First-principles data

formula; system; functional; remark; result
amorphous SiO2 with 1.4 free OH per nm²; "etch step (*O)Si(OH)3 + H2O(g) + H2O(g) → *OH + H2O(g) + Si(OH)4(g) (H2O breaking the last Si-O back bond, with a second H2O as the proton's relay; once the site has reacted with 2 H2O), at the Si that starts bonded to O at 1.62, O at 1.63, O at 1.63 and O at 1.64 Å, whose 1.64 Å bond breaks, 1.45 nm² cell"; r2SCAN+rVV10; "one patch of a glass that a learned potential made; one site of one small amorphous model; the surface is metastable, as it has a lower form"; "ΔZPE‡ (relative to the adsorbed state) -0.06 eV; zero-point vibrational energy (ZPVE) contribution to the transition state energy relative to isolated reactants 0.18 eV; zero-point energy correction to the co-adsorption energy of the two reactant molecules 0.24 eV; zero-point energy correction to the reaction energy from separated reactants to separated products 0.01 eV"
wurtzite Zn0.67Mg0.33O doped with Ge (4.17% of cation sites), charge-compensated by cation vacancies (4.17% of cation sites); stress-free, one quasi-random Zn28Mg16Ge2O48 cell, uniform polarization reversal through the layered hexagonal structure; r2SCAN+rVV10; -; "V/N_cation at the transition state 22.50 Å³; c/a ratio in the transition-state geometry 1.368; calculated energy gap (at the transition state) 1.83 eV"